DFT results

compound, case, method, remark, result
"Cu (111), bare", "reaction CoCp(CO)2 → Co(CO)2* + C5H5* (CoCp(CO)2 = dicarbonyl(cyclopentadienyl)cobalt) at a full inhibitor layer of aniline (bound by aniline → C6H6N* + ½ H2; 5.4 per nm²), 1.48 nm² periodic slab model", r²SCAN+rVV10, "not checked against measurements; a surface atom is drawn up, over an unknown barrier; from a constrained structure, not a true saddle; its electronic state is in doubt", "apparent activation energy relative to the separated reactants 2.90 eV; activation barrier from the adsorbed state 3.32 eV; increase in TS energy caused by the inhibitor, relative to the uninhibited surface, each at its best site 3.64 eV"
hydroxylated SiO2(101) in the α-cristobalite phase with 4.9 single (Q³) silanol sites per nm², "reaction Ru(tmm)(CO)3 → Ru(tmm)(CO)2* + CO (Ru(tmm)(CO)3 = tricarbonyl(trimethylenemethane)ruthenium) at a full inhibitor layer of (dimethylamino)trimethylsilane (bound by SiMe3(NMe2) + H* → SiC3H9* + C2H7N; 2.5 per nm²), less one molecule per cell,, 1.63 nm² periodic slab model", ωB97M-V//r²SCAN+rVV10, not checked against measurements, "apparent activation energy relative to the separated reactants 0.98 eV; activation barrier from the adsorbed state 1.78 eV; increase in TS energy caused by the inhibitor, relative to the uninhibited surface, each at its best site -0.04 eV; E(adsorbed products) − E(separated reactants) 0.46 eV; reaction energy to the fully separated products, referenced to the separated reactants 0.71 eV"
"Ru (0001), bare", "reaction Ru(tmm)(CO)3 → C7H5O3Ru* + H* (by C-H scission; Ru(tmm)(CO)3 = tricarbonyl(trimethylenemethane)ruthenium) at a full inhibitor layer of diethyl sulfide (bound by Et2S → C2H5S* + C2H5*; 2.5 per nm²), 1.57 nm² periodic slab model", optB88-vdW//r²SCAN+rVV10, "not checked against measurements; from a constrained structure, not a true saddle; the inhibitors move aside, over an unknown barrier; the top may be a constrained point on the way into the layer", "apparent activation energy relative to the separated reactants 0.32 eV; increase in TS energy caused by the inhibitor, relative to the uninhibited surface, each at its best site 3.05 eV"
W(110) with a (2×1) array of threefold-coordinated O adatoms at a coverage of 0.5 ML, "reaction Mo(CO)6 → Mo(CO)5* + CO*, 1.13 nm² periodic slab model", r²SCAN+rVV10, this method missed its lab check on barriers, apparent activation energy relative to the separated reactants -0.87 eV
pristine Si–Co–Si trilayer-terminated CoSi2(111), "reaction [C6H5N]H* + MoO2Cl2 → [C6H5N]MoOCl2(OH)* at a full inhibitor layer of aniline (bound by aniline → C6H6N* + H*; 3.6 per nm²), 1.10 nm² periodic slab model", r²SCAN+rVV10, not checked against measurements; an unconfirmed saddle, apparent activation energy relative to the separated reactants 0.46 eV; activation barrier from the adsorbed state 1.07 eV
clean (100) surface of TiN, "reaction Ru(EtCp)2 → C14H17Ru* + H* (by C-H scission, on the surface's metal atoms; Ru(EtCp)2 = bis(ethylcyclopentadienyl)ruthenium) at a full inhibitor layer of CF3C2H4SH (bound by CF3C2H4SH → C3H4SF3* + ½ H2; 5.6 per nm²), 1.78 nm² periodic slab model", optB88-vdW//r²SCAN+rVV10, "not checked against measurements; from a constrained structure, not a true saddle", "apparent activation energy relative to the separated reactants 5.96 eV; activation barrier from the adsorbed state 6.90 eV; increase in TS energy caused by the inhibitor, relative to the uninhibited surface, each at its best site 5.75 eV"
Mo(110) with a (2×1) array of threefold-coordinated O adatoms at a coverage of 0.5 ML, "reaction [C6H5N]H* + Ru(EtCp)2 → [C6H5N]Ru(EtCp)* + EtCpH (Ru(EtCp)2 = bis(ethylcyclopentadienyl)ruthenium) at a full inhibitor layer of aniline (bound by aniline → C6H6N* + ½ H2; 3.9 per nm²), 1.82 nm² periodic slab model", r²SCAN+rVV10, "not checked against measurements; from a constrained structure, not a true saddle", apparent activation energy relative to the separated reactants 5.28 eV; activation barrier from the adsorbed state 5.99 eV
"bare cubic TaN(100), distorted", "reaction MoCl5 → MoCl4* + Cl* at a full inhibitor layer of bis(dimethylamino)dimethylsilane (bound by SiMe2(NMe2)2 → SiC4H12N* + C2H6N*; 1.3 per nm²), 1.54 nm² cell", r²SCAN+rVV10, not checked against measurements; its electronic state is in doubt; the ideal slab's distortion is peculiar to this cell, "apparent activation energy relative to the separated reactants -4.85 eV; activation barrier from the adsorbed state 1.29 eV; increase in TS energy caused by the inhibitor, relative to the uninhibited surface, each at its best site 2.54 eV; E(adsorbed products) − E(separated reactants) -5.63 eV"
"amino-functionalized HfO2(001) (monoclinic phase, μ-NH2 coverage 3.8/nm², μ-OH coverage 3.8/nm²)", "reaction N-H* + HfCl4 → N-HfCl3* + HCl at a full inhibitor layer of butanethiol (bound by BuSH + NH2* → C4H9S* + NH3; 3.8 per nm²), less one molecule per cell,, 1.06 nm² periodic slab model", optB88-vdW//r²SCAN+rVV10, not checked against measurements; an unconfirmed saddle; the slab has a lower form, "apparent activation energy relative to the separated reactants 0.12 eV; activation barrier from the adsorbed state 2.12 eV; increase in TS energy caused by the inhibitor, relative to the uninhibited surface, each at its best site 0.78 eV"
"amorphous MoO3 with 4.1 OH per nm² (a model of molybdenum's native oxide), carrying the product of Ru(dmbd)(CO)3 → Ru(dmbd)(CO)2* + CO", "reaction Ru(dmbd)(CO)2* + H2 → RuH(dmbd)(CO)2* + H* (with that H on an atom that held the fragment), 1.46 nm² periodic slab model", r²SCAN+rVV10, "not checked against measurements; a structure isn't fully relaxed; from a constrained structure, not a true saddle; its electronic state is in doubt; one patch of a glass that a learned potential made; the precursor's own reaction is doubtful; the reference surface relaxed to a lower form", apparent activation energy relative to the separated reactants 0.55 eV
a-Al2O3 surface covered with fluorine at 7.2 atoms/nm², "reaction Hf(NEtMe)4 → Hf(NEtMe)3* + NEtMe* (Hf(NEtMe)4 = tetrakis(ethylmethylamido)hafnium), 2.22 nm² periodic slab model", HSE06-D3(BJ)//r²SCAN+rVV10, r2SCAN+rVV10 missed its lab check on barriers; one patch of a glass that a learned potential made; the slab has a lower form, apparent activation energy relative to the separated reactants -2.23 eV
"Pt (111), bare", "reaction MoO2Cl2 → MoO2Cl* + Cl* at a full inhibitor layer of acetic acid (bound by AcOH → C2H3O2* + ½ H2; 7.2 per nm²), less one molecule per cell,, 1.67 nm² periodic slab model", r²SCAN+rVV10, "not checked against measurements; an inhibitor lifts off the surface, over an unknown barrier; includes a rearrangement of the surface; the inhibitors move aside, over an unknown barrier; the top may be a constrained point on the way into the layer", "apparent activation energy relative to the separated reactants -0.45 eV; increase in TS energy caused by the inhibitor, relative to the uninhibited surface, each at its best site 1.14 eV"
bare Rh(111), "reaction MoCl5 → MoCl4* + Cl* at a full inhibitor layer of (dimethylamino)trimethylsilane (bound by SiMe3(NMe2) → SiC5H14N* + ½ H2; 2.0 per nm²), less one molecule per cell,, 0.99 nm² cell", r²SCAN+rVV10, not checked against measurements; r2SCAN+rVV10's magnetism here may be an artefact, "apparent activation energy relative to the separated reactants -4.46 eV; activation barrier from the adsorbed state 0.02 eV; increase in TS energy caused by the inhibitor, relative to the uninhibited surface, each at its best site 0.47 eV; E(adsorbed products) − E(separated reactants) -5.26 eV"
hydroxylated hexagonal La2O3(0001) (10.0 OH/nm²), "reaction O-H* + Ru(tmm)(CO)3 → O-Ru(CO)3(tmm·H)* (Ru(tmm)(CO)3 = tricarbonyl(trimethylenemethane)ruthenium), 1.20 nm² periodic slab model", rev-vdW-DF2//r²SCAN+rVV10, "r2SCAN+rVV10 missed its lab check on barriers; the saddle may be that of another motion; the slab has a lower form; the surface has many forms, and lower ones may exist", apparent activation energy relative to the separated reactants 0.36 eV